DFT results

We ran LAK on monoclinic NaLiCa₂AsP (space group Pm) and found that its calculated electronic band gap is 2.3 eV.

We ran PET-OMat-S (machine-learned potential) on trigonal Zr₂TaRh₉ intermetallic (space group P3̄m1) and found that its modulus of rigidity (Hill average) is 123.9 GPa, its E_VRH is 314.7 GPa, its ω_max(Γ) of the simulation cell is 225.4 cm^-1, its mixing energy relative to TaRh₃ and ZrRh₃ in the Pm3̄m structure is -3.320 meV atom⁻¹, its Poisson's ratio (Hill) is 0.270 and its longitudinal sound speed in the polycrystalline material is 5.788 km/s.